[r2SCAN+U] BaNi₄O₈ (space group P3̄m1, No. 164): compression modulus = 94 GPa